First-principles data

| crystal | space group | case | method | remark | result |
|---|---|---|---|---|---|
| FeCuC5N6O | I4mm | -2.4% biaxial strain in the (001) plane | PBEsol+DMFT | - | maximum dynamically screened moment of a d shell in the paramagnetic state 0.702 Bohr magnetons; max. instantaneous d moment 1.521 Bohr magnetons |
| SrYRu2Si2 | P4mm | on the lattice of LaYRu2Si2 | PBEsol+DMFT | - | maximum dynamically screened moment of a d shell in the paramagnetic state 0.061 Bohr magnetons; max. instantaneous d moment 1.410 Bohr magnetons; quasiparticle mass enhancement factor m*/mb 1.045 |
| Hf2PdAl3 | R-3m | - | PBEsol+DMFT | - | maximum dynamically screened moment of a d shell in the paramagnetic state 0.012 Bohr magnetons; max. instantaneous d moment 0.773 Bohr magnetons; quasiparticle mass enhancement factor m*/mb 1.002 |
| VSe | P63/mmc | - | PBEsol+DMFT | not the ground state | maximum dynamically screened moment of a d shell in the paramagnetic state 2.948 Bohr magnetons; max. instantaneous d moment 3.098 Bohr magnetons |
| Sr4ZnCuO6 | C2/m | - | PBEsol+DMFT | - | maximum dynamically screened moment of a d shell in the paramagnetic state 0.780 Bohr magnetons; max. instantaneous d moment 0.919 Bohr magnetons |
| VRhSb | F-43m | - | PBEsol+DMFT | - | maximum dynamically screened moment of a d shell in the paramagnetic state 1.236 Bohr magnetons; max. instantaneous d moment 2.233 Bohr magnetons; quasiparticle mass enhancement factor m*/mb 2.151 |
| V2MoAl | Immm | - | PBEsol+DMFT | - | maximum dynamically screened moment of a d shell in the paramagnetic state 0.455 Bohr magnetons; max. instantaneous d moment 1.936 Bohr magnetons; quasiparticle mass enhancement factor m*/mb 1.417 |
| Mg2Ti2Zr | I4/mmm | - | PBEsol+DMFT | - | maximum dynamically screened moment of a d shell in the paramagnetic state 0.285 Bohr magnetons; max. instantaneous d moment 1.748 Bohr magnetons; quasiparticle mass enhancement factor m*/mb 1.228 |
| Ru2Cu | P63/mmc | - | PBEsol+DMFT | - | maximum dynamically screened moment of a d shell in the paramagnetic state 0.175 Bohr magnetons; max. instantaneous d moment 1.585 Bohr magnetons; quasiparticle mass enhancement factor m*/mb 1.209 |
| MoRu4Al3 | P4/mmm | - | PBEsol+DMFT | - | maximum dynamically screened moment of a d shell in the paramagnetic state 0.093 Bohr magnetons; max. instantaneous d moment 1.699 Bohr magnetons; quasiparticle mass enhancement factor m*/mb 1.124 |
| MoSn2 | I4/mcm | - | PBEsol+DMFT | - | maximum dynamically screened moment of a d shell in the paramagnetic state 0.130 Bohr magnetons; max. instantaneous d moment 1.745 Bohr magnetons; quasiparticle mass enhancement factor m*/mb 1.118 |
| ZrTi2TaN4 | P2/m | - | PBEsol+DMFT | - | maximum dynamically screened moment of a d shell in the paramagnetic state 0.122 Bohr magnetons; max. instantaneous d moment 1.445 Bohr magnetons; quasiparticle mass enhancement factor m*/mb 1.118 |
| Nb3Au | Pm-3n | - | PBEsol+DMFT | - | maximum dynamically screened moment of a d shell in the paramagnetic state 0.205 Bohr magnetons; max. instantaneous d moment 1.757 Bohr magnetons; quasiparticle mass enhancement factor m*/mb 1.168 |
| KNbSe2 | P63/mmc | - | PBEsol+DMFT | - | maximum dynamically screened moment of a d shell in the paramagnetic state 0.000 Bohr magnetons; max. instantaneous d moment 1.697 Bohr magnetons |
| Ba4CoCuO6 | C2/m | - | PBEsol+DMFT | - | maximum dynamically screened moment of a d shell in the paramagnetic state 2.061 Bohr magnetons; max. instantaneous d moment 2.255 Bohr magnetons |
| Mn | R-3m | - | PBEsol+DMFT | - | maximum dynamically screened moment of a d shell in the paramagnetic state 0.516 Bohr magnetons; max. instantaneous d moment 2.084 Bohr magnetons; quasiparticle mass enhancement factor m*/mb 1.605 |
| Ti2Ir2BiSb | P-4m2 | - | PBEsol+DMFT | - | maximum dynamically screened moment of a d shell in the paramagnetic state 0.035 Bohr magnetons; max. instantaneous d moment 1.578 Bohr magnetons |
| MgScTi2N | P4/mmm | - | PBEsol+DMFT | - | maximum dynamically screened moment of a d shell in the paramagnetic state 0.184 Bohr magnetons; max. instantaneous d moment 1.653 Bohr magnetons; quasiparticle mass enhancement factor m*/mb 1.238 |
| VHfS4 | P-6m2 | - | PBEsol+DMFT | - | maximum dynamically screened moment of a d shell in the paramagnetic state 0.614 Bohr magnetons; max. instantaneous d moment 1.840 Bohr magnetons; quasiparticle mass enhancement factor m*/mb 1.623 |
| MoN2F4 | P-1 | +1.6% uniaxial strain along [100] | PBEsol+DMFT | - | maximum dynamically screened moment of a d shell in the paramagnetic state 1.885 Bohr magnetons; max. instantaneous d moment 2.110 Bohr magnetons |
| TaNi2Ag | P4/mmm | - | PBEsol+DMFT | - | maximum dynamically screened moment of a d shell in the paramagnetic state 0.101 Bohr magnetons; max. instantaneous d moment 1.045 Bohr magnetons; quasiparticle mass enhancement factor m*/mb 1.220 |
| Ti3W3Al2C4 | P-3m1 | - | PBEsol+DMFT | - | maximum dynamically screened moment of a d shell in the paramagnetic state 0.043 Bohr magnetons; max. instantaneous d moment 1.537 Bohr magnetons; quasiparticle mass enhancement factor m*/mb 1.027 |
| TiCo2In | Fm-3m | - | PBEsol+DMFT | - | maximum dynamically screened moment of a d shell in the paramagnetic state 0.470 Bohr magnetons; max. instantaneous d moment 1.595 Bohr magnetons; quasiparticle mass enhancement factor m*/mb 1.952 |
| Li2Ni4AsP3 | Amm2 | - | PBEsol+DMFT | - | maximum dynamically screened moment of a d shell in the paramagnetic state 0.067 Bohr magnetons; max. instantaneous d moment 0.987 Bohr magnetons; quasiparticle mass enhancement factor m*/mb 1.225 |
| Rh3In | Pm-3m | on the lattice of Pt3In | PBEsol+DMFT | - | maximum dynamically screened moment of a d shell in the paramagnetic state 0.143 Bohr magnetons; max. instantaneous d moment 1.263 Bohr magnetons; quasiparticle mass enhancement factor m*/mb 1.257 |
| K2ScRuO6 | Fm-3m | on the lattice of K2LaRuO6 | PBEsol+DMFT | - | maximum dynamically screened moment of a d shell in the paramagnetic state 0.523 Bohr magnetons; max. instantaneous d moment 1.782 Bohr magnetons; quasiparticle mass enhancement factor m*/mb 1.264 |
| NiCuTe | F-43m | - | PBEsol+DMFT | - | maximum dynamically screened moment of a d shell in the paramagnetic state 0.070 Bohr magnetons; max. instantaneous d moment 0.928 Bohr magnetons; quasiparticle mass enhancement factor m*/mb 1.206 |
| Au3TlTiS4 | P-43m | - | PBEsol+DMFT | - | maximum dynamically screened moment of a d shell in the paramagnetic state 0.047 Bohr magnetons; max. instantaneous d moment 1.518 Bohr magnetons |
| KVI3 | P63/mmc | - | PBEsol+DMFT | not the ground state | maximum dynamically screened moment of a d shell in the paramagnetic state 3.002 Bohr magnetons; max. instantaneous d moment 3.091 Bohr magnetons |
| TiNb2Mn3 | P4/mmm | +0.5% uniaxial strain along [100] | PBEsol+DMFT | - | maximum dynamically screened moment of a d shell in the paramagnetic state 0.284 Bohr magnetons; max. instantaneous d moment 1.887 Bohr magnetons; quasiparticle mass enhancement factor m*/mb 1.357 |
| KRbCrH5 | Pmmm | - | PBEsol+DMFT | not the ground state | maximum dynamically screened moment of a d shell in the paramagnetic state 3.339 Bohr magnetons; max. instantaneous d moment 3.513 Bohr magnetons |
| Hf2Nb4CN5 | P3m1 | - | PBEsol+DMFT | - | maximum dynamically screened moment of a d shell in the paramagnetic state 0.115 Bohr magnetons; max. instantaneous d moment 1.640 Bohr magnetons; quasiparticle mass enhancement factor m*/mb 1.087 |